Calculated properties

crystal & case & method & remark & result \\
\hline
decomposition of Al(CH3)* to Al* + CH3* over Ru(10-11) & - & optB88-vdW//rev-vdW-DF2 & the same calculation in rev-vdW-DF2 missed its lab check & activation barrier from the adsorbed reactant 0.66 eV \\
surface reaction N2H4(ad) → NH2NH(ad) + H(ad) on ethylbenzene-modified Mo(110) (1.1 molecules nm⁻²) & 1.75 nm² cell, PhEt: ethylbenzene & rev-vdW-DF2 & this method missed its lab check on clean surfaces' barriers & activation barrier from the adsorbed reactant 0.50 eV; reverse activation barrier from the separately adsorbed products 1.79 eV \\
dissociation of SiCl2OCH(CH2N(CH3)2)(CH3)* into dmap* and SiCl2* on Ni/Si-terminated NiSi(111) & dmap: 1-dimethylamino-2-propoxide & rev-vdW-DF2 & this method missed its lab check & activation barrier from the adsorbed reactant 0.43 eV \\
the reaction CF2O* → CF2* + O* on Ir(211) & - & RPBE//rev-vdW-DF2 & - & activation barrier from the adsorbed reactant 0.96 eV; energy of the transition state relative to the gas-phase reactant 0.54 eV \\
reaction Al(CH3)(Cp)* → Al(CH3)* + (Cp)* on Al/Rh-terminated RhAl(110) & - & r²SCAN+rVV10//rev-vdW-DF2 & the same calculation in rev-vdW-DF2 missed its lab check & activation barrier from the adsorbed reactant 0.34 eV \\
dissociation of adsorbed CH3C(O)CC(CH3)O into adsorbed CH3CCC(CH3)O and adsorbed O on the Ru/Si-terminated (110) surface of CsCl-type RuSi & - & RPBE//rev-vdW-DF2 & - & activation barrier from the adsorbed reactant 1.62 eV \\
H-elimination step BHN(C(CH3)(NCH3))(CH3)(ad) → BN(C(CH3)(NCH3))(CH3)(ad) + H(ad) on Rh(111) & - & optB88-vdW//rev-vdW-DF2 & the same calculation in rev-vdW-DF2 missed its lab check & activation barrier from the adsorbed reactant 0.11 eV \\
bond cleavage in Mo(PF3)5* yielding Mo(PF3)4* and PF3* on a hexagonal MoSi2(10-11) surface terminated by Si atoms & - & RPBE//rev-vdW-DF2 & - & activation barrier from the adsorbed reactant 0.65 eV \\
the reaction Al(iPr-amd)I* → AlI* + iPr-amd* on Al/Ni-terminated NiAl(110) & iPr-amd: N,N'-diisopropylacetamidinate & rev-vdW-DF2 & this method missed its lab check; a bond is so stretched that an adsorbate may be little more than its pieces; the saddle has no imaginary mode on a rigid slab; the barrier may be far too high, as the path may not begin at the reactant's lowest pose; DFT didn't follow the whole path & activation barrier from the adsorbed reactant 1.11 eV \\
surface reaction BBr(ads) → B(ads) + Br(ads) on W(110) & - & rev-vdW-DF2 & this method missed its lab check & activation barrier from the adsorbed reactant 0.20 eV \\
reaction Ta(NH3)Cp(CO)2* → TaCp(CO)2* + NH3* on N-terminated ε-TaN(10-11) & - & RPBE//rev-vdW-DF2 & a bond is so stretched that an adsorbate may be little more than its pieces; a pose with a barely broken bond is lower; the barrier may be far too high, as the path may not begin at the reactant's lowest pose; only an estimate, as no saddle converged & activation barrier from the adsorbed reactant 0.24 eV \\
dissociation of adsorbed CHOH into adsorbed HCO and H on the N/Ti-terminated TiN(100) surface & - & rev-vdW-DF2 & this method missed its lab check & activation barrier from the adsorbed reactant 0.49 eV \\